Simulation summary

Si–N bond cleavage by aqueous H2F3⁻ in the silicon nitride cluster model SiH(OH)2-NHSiH3 (3 additional explicit water molecules, 1 M etchant, associative mechanism) was studied in ωB97M-V/SMD//B3LYP-D4 (remark: this method missed its lab check; ωB97M-V's Si-N barriers are far below those from measured etch rates), where its ΔE‡_elec(gas) contribution to ΔG‡ (25 °C) equals -1.7 kJ mol⁻¹, its continuum solvation term of the activation Gibbs energy ΔG‡ at 25 °C equals -22.4 kJ mol⁻¹, its zero-point energy contribution to the Gibbs free energy of activation at 25 °C equals 14.6 kJ mol⁻¹, its thermal enthalpy term ΔH‡_therm of the Gibbs energy of activation at 25 °C equals -2.5 kJ mol⁻¹ and its -TΔS term in the Gibbs free energy barrier at 25 °C equals 58.7 kJ mol⁻¹.
Si–C bond cleavage by HF in the low-k organosilicate cluster model Si(OH)3-CH3 in aqueous solution (1 extra explicit H2O, etchant concentration 1 mol/L, stepwise via adduct) was studied in ωB97M-V/SMD//B3LYP-D4 (remark: this method missed its lab check), where its ΔE‡_elec(gas) contribution to ΔG‡ (25 °C) equals 156.9 kJ mol⁻¹, its continuum solvation term of the activation Gibbs energy ΔG‡ at 25 °C equals -36.1 kJ mol⁻¹, its zero-point energy contribution to the Gibbs free energy of activation at 25 °C equals 0.0 kJ mol⁻¹, its thermal enthalpy term ΔH‡_therm of the Gibbs energy of activation at 25 °C equals -1.1 kJ mol⁻¹ and its -TΔS term in the Gibbs free energy barrier at 25 °C equals 43.5 kJ mol⁻¹.
the Si–C cleavage reaction of Si(OH)3-CH2SiH3 (a cluster modeling SiC or SiCO) with HF in water (1 M etchant, +6 explicit H2O, dissociative route) was studied in ωB97M-V/SMD//B3LYP-D4 (remark: this method missed its lab check), where its ΔE‡_elec(gas) contribution to ΔG‡ (25 °C) equals 91.9 kJ mol⁻¹, its continuum solvation term of the activation Gibbs energy ΔG‡ at 25 °C equals 3.6 kJ mol⁻¹, its zero-point energy contribution to the Gibbs free energy of activation at 25 °C equals 6.5 kJ mol⁻¹, its thermal enthalpy term ΔH‡_therm of the Gibbs energy of activation at 25 °C equals -2.8 kJ mol⁻¹ and its -TΔS term in the Gibbs free energy barrier at 25 °C equals 60.3 kJ mol⁻¹.
Within ωB97M-V/SMD//B3LYP-D4, the aqueous Ge(OH)3-OGe(OH)3 + H3PO4 reaction (Ge–O cleavage, GeO2 cluster model) (no further explicit waters, etchant at 1 mol/L, associative path) (remark: this method missed its lab check) is found to have a ΔE‡_elec(gas) contribution to ΔG‡ (25 °C) of 38.2 kJ mol⁻¹, a continuum solvation term of the activation Gibbs energy ΔG‡ at 25 °C of 8.4 kJ mol⁻¹, a zero-point energy contribution to the Gibbs free energy of activation at 25 °C of -11.9 kJ mol⁻¹, a thermal enthalpy term ΔH‡_therm of the Gibbs energy of activation at 25 °C of 1.0 kJ mol⁻¹ and a -TΔS term in the Gibbs free energy barrier at 25 °C of -1.4 kJ mol⁻¹.
Si–N bond cleavage by aqueous OH⁻ in the silicon nitride cluster model SiF3-N(SiH3)2 (2 additional explicit water molecules, 1 M etchant, associative mechanism) was studied in ωB97M-V/SMD//B3LYP-D4 (remark: this method missed its lab check; ωB97M-V's Si-N barriers are far below those from measured etch rates), where its ΔE‡_elec(gas) contribution to ΔG‡ (25 °C) equals 83.7 kJ mol⁻¹, its continuum solvation term of the activation Gibbs energy ΔG‡ at 25 °C equals 12.2 kJ mol⁻¹, its zero-point energy contribution to the Gibbs free energy of activation at 25 °C equals -13.2 kJ mol⁻¹, its thermal enthalpy term ΔH‡_therm of the Gibbs energy of activation at 25 °C equals -1.8 kJ mol⁻¹ and its -TΔS term in the Gibbs free energy barrier at 25 °C equals 2.2 kJ mol⁻¹.
the Si–Si bond of the Si cluster SiH(SiH3)F–SiH3 oxidized by aqueous CH3C(O)OOH in the presence of HF (3 extra waters included explicitly, relative to the preassociated etchant at 1 M, multistep oxidation path) was studied in ωB97M-V/SMD//B3LYP-D4 (remark: this method missed its lab check), where its ΔE‡_elec(gas) contribution to ΔG‡ (25 °C) equals 58.3 kJ mol⁻¹, its continuum solvation term of the activation Gibbs energy ΔG‡ at 25 °C equals -29.4 kJ mol⁻¹, its zero-point energy contribution to the Gibbs free energy of activation at 25 °C equals -0.5 kJ mol⁻¹, its thermal enthalpy term ΔH‡_therm of the Gibbs energy of activation at 25 °C equals 0.3 kJ mol⁻¹ and its -TΔS term in the Gibbs free energy barrier at 25 °C equals 52.8 kJ mol⁻¹.
the aqueous cleavage of the Si-Ge bond of Si(OH)-Ge at a corner of a ten-atom cage cut from silicon and capped with H, as on a (111) face, with Si elsewhere (a cluster model of SiGe) by HF (3 additional explicit water molecules, 1 M etchant, associative mechanism) was studied in ωB97M-V/SMD//B3LYP-D4 (remark: this method missed its lab check; rough, as its top isn't a saddle; ωB97M-V's barriers for Ge and SiGe are far above those from measured etch rates), where its ΔE‡_elec(gas) contribution to ΔG‡ (25 °C) equals 48.2 kJ mol⁻¹, its continuum solvation term of the activation Gibbs energy ΔG‡ at 25 °C equals -34.6 kJ mol⁻¹, its zero-point energy contribution to the Gibbs free energy of activation at 25 °C equals 1.6 kJ mol⁻¹, its thermal enthalpy term ΔH‡_therm of the Gibbs energy of activation at 25 °C equals 1.9 kJ mol⁻¹ and its -TΔS term in the Gibbs free energy barrier at 25 °C equals 46.9 kJ mol⁻¹.
Within ωB97M-V/SMD//B3LYP-D4, aqueous-phase silicon–oxygen bond scission by H2PO4⁻ in silicon oxynitride modeled as the Si(NH2)2(OH)-OSiH3 cluster (3 additional explicit water molecules, 1 M etchant, associative mechanism) (remark: this method missed its lab check; probably overstates the barrier, as another protonated group would leave first) is found to have a ΔE‡_elec(gas) contribution to ΔG‡ (25 °C) of 71.9 kJ mol⁻¹, a continuum solvation term of the activation Gibbs energy ΔG‡ at 25 °C of -2.2 kJ mol⁻¹, a zero-point energy contribution to the Gibbs free energy of activation at 25 °C of -10.8 kJ mol⁻¹, a thermal enthalpy term ΔH‡_therm of the Gibbs energy of activation at 25 °C of -0.7 kJ mol⁻¹ and a -TΔS term in the Gibbs free energy barrier at 25 °C of 1.9 kJ mol⁻¹.
Within ωB97M-V/SMD//B3LYP-D4, water-induced Si–O bond scission in aqueous SiF3-OSi(OH)3 (a molecular model of SiO2) (in water alone, 1 additional explicit solvent water, associative mechanism) (remark: this method missed its lab check; the vibrations don't confirm a saddle) is found to have a ΔE‡_elec(gas) contribution to ΔG‡ (25 °C) of 25.5 kJ mol⁻¹, a continuum solvation term of the activation Gibbs energy ΔG‡ at 25 °C of -30.9 kJ mol⁻¹, a zero-point energy contribution to the Gibbs free energy of activation at 25 °C of 10.0 kJ mol⁻¹, a thermal enthalpy term ΔH‡_therm of the Gibbs energy of activation at 25 °C of -6.5 kJ mol⁻¹ and a -TΔS term in the Gibbs free energy barrier at 25 °C of 51.4 kJ mol⁻¹.
the aqueous cleavage of the Ge-Si bond of GeH2-Si on an edge of a ten-atom cage cut from silicon and capped with H, as on a (100) face, with Si elsewhere (a cluster model of SiGe) by HF2⁻ (3 further explicit waters, etchant at 1 mol/L, direct path with no adduct) was studied in ωB97M-V/SMD//B3LYP-D4 (remark: this method missed its lab check; ωB97M-V's barriers for Ge and SiGe are far above those from measured etch rates), where its ΔE‡_elec(gas) contribution to ΔG‡ (25 °C) equals 44.5 kJ mol⁻¹, its continuum solvation term of the activation Gibbs energy ΔG‡ at 25 °C equals 71.5 kJ mol⁻¹, its zero-point energy contribution to the Gibbs free energy of activation at 25 °C equals -9.0 kJ mol⁻¹, its thermal enthalpy term ΔH‡_therm of the Gibbs energy of activation at 25 °C equals 5.6 kJ mol⁻¹ and its -TΔS term in the Gibbs free energy barrier at 25 °C equals 42.8 kJ mol⁻¹.
Within ωB97M-V/SMD//B3LYP-D4, the O-O-bond-conserving cleavage of the Si-N bond of Si(NH2)(OH)2-N(SiH3)2 by anionic HO2⁻ in water (cluster model of silicon nitride) (3 additional explicit water molecules, 1 M etchant, associative mechanism) (remark: this method missed its lab check; ωB97M-V's Si-N barriers are far below those from measured etch rates) is found to have a ΔE‡_elec(gas) contribution to ΔG‡ (25 °C) of 34.6 kJ mol⁻¹, a continuum solvation term of the activation Gibbs energy ΔG‡ at 25 °C of 16.8 kJ mol⁻¹, a zero-point energy contribution to the Gibbs free energy of activation at 25 °C of -1.0 kJ mol⁻¹, a thermal enthalpy term ΔH‡_therm of the Gibbs energy of activation at 25 °C of -3.5 kJ mol⁻¹ and a -TΔS term in the Gibbs free energy barrier at 25 °C of 7.0 kJ mol⁻¹.
Within ωB97M-V/SMD//B3LYP-D4, OH⁻/N(CH3)4⁺ attack on the Si–O bond of Si(NH2)2(OH)–OSiH3 (SiON cluster model) in water (1 M pre-complexed etchant, +3 explicit H2O, associative route) (remark: this method missed its lab check) is found to have a ΔE‡_elec(gas) contribution to ΔG‡ (25 °C) of 68.9 kJ mol⁻¹, a continuum solvation term of the activation Gibbs energy ΔG‡ at 25 °C of -14.2 kJ mol⁻¹, a zero-point energy contribution to the Gibbs free energy of activation at 25 °C of -7.7 kJ mol⁻¹, a thermal enthalpy term ΔH‡_therm of the Gibbs energy of activation at 25 °C of -0.2 kJ mol⁻¹ and a -TΔS term in the Gibbs free energy barrier at 25 °C of 1.1 kJ mol⁻¹.
the aqueous Hf(OH)3-OHf(OH)3 + HF2⁻ reaction (Hf–O cleavage, HfO2 cluster model) (no added explicit waters, c(etchant) = 1 mol dm⁻³, path starting with coordination of the new group to the metal) was studied in ωB97M-V/SMD//B3LYP-D4 (remark: this method missed its lab check; a lower path may exist; the metal has fewer neighbors than in many solids, so may react far more easily than its film; the metal may hold too few waters; with so few waters the barrier may be far off; ωB97M-V's barriers on metals are below measured ones; forms with a further bridge, which can be much lower, were left out), where its ΔE‡_elec(gas) contribution to ΔG‡ (25 °C) equals 44.8 kJ mol⁻¹, its continuum solvation term of the activation Gibbs energy ΔG‡ at 25 °C equals 11.3 kJ mol⁻¹, its zero-point energy contribution to the Gibbs free energy of activation at 25 °C equals -0.7 kJ mol⁻¹, its thermal enthalpy term ΔH‡_therm of the Gibbs energy of activation at 25 °C equals -3.1 kJ mol⁻¹ and its -TΔS term in the Gibbs free energy barrier at 25 °C equals 6.1 kJ mol⁻¹.
Within ωB97M-V/SMD//B3LYP-D4, the aqueous cleavage of the Ge-Ge bond of GeH(OH)2-GeH3 (a cluster model of germanium) by acid hydrolysis with H3O⁺ (extra explicit H2O: 3, etchant: 1 mol/L, pathway: direct, no adduct) (remark: this method missed its lab check; probably too high, as the hydronium must stay beside the bond; ωB97M-V's barriers for Ge and SiGe are far above those from measured etch rates) is found to have a ΔE‡_elec(gas) contribution to ΔG‡ (25 °C) of 227.4 kJ mol⁻¹, a continuum solvation term of the activation Gibbs energy ΔG‡ at 25 °C of -102.2 kJ mol⁻¹, a zero-point energy contribution to the Gibbs free energy of activation at 25 °C of 7.4 kJ mol⁻¹, a thermal enthalpy term ΔH‡_therm of the Gibbs energy of activation at 25 °C of -7.9 kJ mol⁻¹ and a -TΔS term in the Gibbs free energy barrier at 25 °C of 68.7 kJ mol⁻¹.
Within ωB97M-V/SMD//B3LYP-D4, the aqueous cleavage of the Si-O bond of SiF2-O in the ring SiF2O(SiH2O) (a cluster model of strained SiO2) by HF with H3O⁺ (3 further explicit waters, etchant at 1 mol/L, its parts already together, associative path) (remark: this method missed its lab check; rough, as its top isn't a saddle) is found to have a ΔE‡_elec(gas) contribution to ΔG‡ (25 °C) of -61.7 kJ mol⁻¹, a continuum solvation term of the activation Gibbs energy ΔG‡ at 25 °C of 40.0 kJ mol⁻¹, a zero-point energy contribution to the Gibbs free energy of activation at 25 °C of 7.9 kJ mol⁻¹, a thermal enthalpy term ΔH‡_therm of the Gibbs energy of activation at 25 °C of 4.2 kJ mol⁻¹ and a -TΔS term in the Gibbs free energy barrier at 25 °C of 42.8 kJ mol⁻¹.
Within ωB97M-V/SMD//B3LYP-D4, Si–N bond cleavage by aqueous HF2⁻ in the silicon nitride cluster model Si(NH2)2F-NHSiH3 (6 additional explicit water molecules, 1 M etchant, associative mechanism) (remark: this method missed its lab check; probably overstates the barrier, as another protonated group would leave first; another path, with a much lower barrier, may be taken instead; ωB97M-V's Si-N barriers are far below those from measured etch rates) is found to have a ΔE‡_elec(gas) contribution to ΔG‡ (25 °C) of 69.5 kJ mol⁻¹, a continuum solvation term of the activation Gibbs energy ΔG‡ at 25 °C of 4.1 kJ mol⁻¹, a zero-point energy contribution to the Gibbs free energy of activation at 25 °C of -13.4 kJ mol⁻¹, a thermal enthalpy term ΔH‡_therm of the Gibbs energy of activation at 25 °C of 0.4 kJ mol⁻¹ and a -TΔS term in the Gibbs free energy barrier at 25 °C of -2.4 kJ mol⁻¹.
the aqueous cleavage of the Si-O bond of Si(OH)3-OAs(OH)2 (a cluster model of arsenic-doped oxide) by water (helped by NH3) (3 additional explicit water molecules, 1 M etchant, associative mechanism) was studied in ωB97M-V/SMD//B3LYP-D4 (remark: this method missed its lab check), where its ΔE‡_elec(gas) contribution to ΔG‡ (25 °C) equals -67.7 kJ mol⁻¹, its continuum solvation term of the activation Gibbs energy ΔG‡ at 25 °C equals 48.6 kJ mol⁻¹, its zero-point energy contribution to the Gibbs free energy of activation at 25 °C equals 15.4 kJ mol⁻¹, its thermal enthalpy term ΔH‡_therm of the Gibbs energy of activation at 25 °C equals -9.2 kJ mol⁻¹ and its -TΔS term in the Gibbs free energy barrier at 25 °C equals 76.0 kJ mol⁻¹.
the aqueous TaO(OH)2-OTaO(OH)2 + HCl reaction (Ta–O cleavage, Ta2O5 cluster model) (3 additional explicit water molecules, 1 M preassociated etchant, incoming ligand binds to the metal first) was studied in ωB97M-V/SMD//B3LYP-D4 (remark: this method missed its lab check; rough, as its top isn't a saddle; the metal has fewer neighbors than in many solids, so may react far more easily than its film; the metal may hold too few waters; ωB97M-V's barriers on metals are below measured ones; forms with a further bridge, which can be much lower, were left out), where its ΔE‡_elec(gas) contribution to ΔG‡ (25 °C) equals 158.0 kJ mol⁻¹, its continuum solvation term of the activation Gibbs energy ΔG‡ at 25 °C equals -93.0 kJ mol⁻¹, its zero-point energy contribution to the Gibbs free energy of activation at 25 °C equals -0.3 kJ mol⁻¹, its thermal enthalpy term ΔH‡_therm of the Gibbs energy of activation at 25 °C equals -1.9 kJ mol⁻¹ and its -TΔS term in the Gibbs free energy barrier at 25 °C equals 1.2 kJ mol⁻¹.
the aqueous cleavage of the Si-N bond of SiF3-NHSiH3 (a cluster model of silicon nitride) by HF (no further explicit waters, etchant at 1 mol/L, associative path) was studied in ωB97M-V/SMD//B3LYP-D4 (remark: this method missed its lab check; ωB97M-V's Si-N barriers are far below those from measured etch rates), where its ΔE‡_elec(gas) contribution to ΔG‡ (25 °C) equals 80.8 kJ mol⁻¹, its continuum solvation term of the activation Gibbs energy ΔG‡ at 25 °C equals -34.6 kJ mol⁻¹, its zero-point energy contribution to the Gibbs free energy of activation at 25 °C equals 5.3 kJ mol⁻¹, its thermal enthalpy term ΔH‡_therm of the Gibbs energy of activation at 25 °C equals -3.2 kJ mol⁻¹ and its -TΔS term in the Gibbs free energy barrier at 25 °C equals 34.0 kJ mol⁻¹.